With PBEsol, we obtain for WZn$_{2}$Ag (space group #123) a direction-averaged Drude plasma frequency of 5.902 eV, a basal-plane Drude plasma energy ħω_p of 6.222 eV, a Drude plasma energy ħω_p along the c axis of 5.205 eV, a direction-averaged resistivity scaling figure of merit (ρ$_{0λ}$) of 12.21 10⁻¹⁶ Ω m², a product of resistivity and electron mean free path in the ab plane of 11.40 10⁻¹⁶ Ω m² and a c-axis resistivity–mean free path product of 14.22 10⁻¹⁶ Ω m².

Calculations on ZrTa$_{2}$NbSi$_{2}$ (space group #8) with PBEsol (remark: doubtful) yield a direction-averaged Drude plasma frequency of 3.933 eV.

With r²SCAN, we obtain for PdB (space group #129) a direction-averaged Drude plasma frequency of 6.258 eV, a basal-plane Drude plasma energy ħω_p of 6.723 eV, a Drude plasma energy ħω_p along the c axis of 5.205 eV, a direction-averaged resistivity scaling figure of merit (ρ$_{0λ}$) of 10.67 10⁻¹⁶ Ω m², a product of resistivity and electron mean free path in the ab plane of 9.894 10⁻¹⁶ Ω m² and a c-axis resistivity–mean free path product of 12.64 10⁻¹⁶ Ω m².

With PBEsol, we obtain for La2Al2Te (space group R-3m) (remark: doubtful: the k-mesh, or the interpolation on it, may be too coarse) a direction-averaged Drude plasma frequency of 2.432 eV, a basal-plane Drude plasma energy ħω_p of 2.477 eV, a Drude plasma energy ħω_p along the c axis of 2.340 eV, a direction-averaged resistivity scaling figure of merit (ρ$_{0λ}$) of 34.07 10⁻¹⁶ Ω m², a product of resistivity and electron mean free path in the ab plane of 32.13 10⁻¹⁶ Ω m² and a c-axis resistivity–mean free path product of 38.76 10⁻¹⁶ Ω m².